Calculated properties

- the gas-phase reaction SnMeF3 → SnMeF2 + F: a collision-limit estimate on r2SCAN-D4//PBE0-D3(BJ) (remark: not checked against measurements) maximum possible log10 k∞ at 200 °C, k∞ in s⁻¹ -34.0, maximum possible log10 k∞ at 300 °C, k∞ in s⁻¹ -25.0, maximum possible log10 k∞ at 400 °C, k∞ in s⁻¹ -18.6
- β-Si₃N₄ (P6₃/m), sulfur at the nitrogen position (SN), 3-coordinate N site, mean N–Si bond length 1.73 Å, spin-only moments 0 μB (charge +1) and 1 μB (charge 0): DD-r2SCAN + one-dimensional multiphonon theory with HSE06 coupling (remark: one charge is never the lowest (negative U); one vibration describes it poorly; the carrier changes its orbital on the way; from an extrapolated curve; near or past the s-wave limit, so it only shows fast capture; such values missed their lab check badly, and real capture can be far faster) electron-capture cross section of the +1 charge state at 300 K, direct multiphonon process 5.7e-13 cm²
- Cu substituting for Al at the Σ3 (111)[1-10] symmetric tilt grain boundary in CsCl-type RhAl, one solute atom per 0.61 nm²: RPBE (remark: not checked against measurements; the fracture surfaces are metastable) Rice-Wang change in work of separation per solute atom, solute left in its as-cleaved position (negative if embrittling) 0.36 eV
- amorphous In-Ga-Zn oxide (In:Ga:Zn = 1:1:4), O atom (neighbours Ga at 1.82 Å (which has 4 O), Zn at 1.98 Å (4 O), Zn at 2.04 Å (4 O), Zn at 2.13 Å (5 O)), defect-free, quenched sample 3: HSE06 ΔSCF on r2SCAN geometries (remark: not checked against measurements; a learned potential made the glass) oxygen 1s core-level binding energy minus its mean value in the film without defects 0.21 eV
- amorphous InGaZnO4 of low density (4.75 g/cm³), O atom (bonded to 1 In, 1 Ga and 1 Zn; 3.32 Å from the defect) at interstitial H (charge +1; as a hydroxyl; nearest metals Ga at 2.2 Å, Zn at 2.3 Å, Zn at 2.4 Å, In at 3.1 Å and Ga at 3.1 Å): LAK on r2SCAN geometries (remark: such values missed their lab check; a learned potential made the glass; includes a lasting rearrangement of the glass) electric quadrupole coupling constant C_Q of the O-17 nucleus 4.83 MHz
- beta-Ga2O3 (C2/m), C on O's site next to Cl on O's site, charge +1, on the O site with 3 Ga at 1.84 to 1.94 Å, atom: C with 1 O at 1.61 Å and 3 Ga at 1.94 to 1.95 Å, part of the defect: r2SCAN ΔSCF (remark: such values missed their lab check; less sure, as charge may have moved towards the hole) C 1s core-level binding energy shift relative to interstitial C in charge state +4 -7.80 eV, core-hole screening contribution to the C 1s binding-energy shift with respect to the carbon interstitial with charge +4 -0.91 eV
- AlCl₃ + ScI₃ → AlCl₃I + ScI₂ reaction with all species adsorbed on Al/Sc-terminated Al₃Sc(111): RPBE//rev-vdW-DF2 (remark: this method puts whole depositions too far uphill) ΔE of reaction with adsorbates at infinite separation 1.13 eV
- Si(001)-(2×1) surface covered with adsorbed hydrogen, band of the Ge-H stretch of GeH2 bonded to two Si (the lower in wavenumber of 2 such; one mode per cell) at the reacting site before the step H* + H* → H2(g) (with one atom from each of two neighbouring top atoms that aren't dimerised (SiH-H and GeH-H); each site atom also has an outer H), 2.4 nm² supercell: DFT-PBEsol (remark: not checked against measurements; rough, from few k-points) integrated IR absorption intensity per cell, summed over both in-plane polarisations 190 km/mol